{"formula": "bare W(110) versus amorphous Si3N4 with 4.3 NH2 and 4.3 NH per nm²", "case": "initial uptake of Mo(CO)6 after the inhibitor thiophene (100 Pa; a layer with a one-molecule gap in each cell wherever it stays), under 10 Pa of precursor", "xc": "transition-state theory on optB88-vdW//r²SCAN+rVV10 (no better than guessing on published processes)", "remark": "r2SCAN+rVV10 missed its lab check on sticking probabilities; first steps on ideal surfaces, not a film's selectivity; one patch of a glass that a learned potential made; the slab has a lower form; this approach missed its lab check on selectivity; uptake on W(110) may be too high", "log10 of the uptake rate ratio of W(110) to Si3N4 at 150 °C": 10.4, "log10 of the uptake rate ratio of W(110) to Si3N4 at 250 °C": 9.2, "log10 of the uptake rate ratio of W(110) to Si3N4 at 350 °C": 8.4}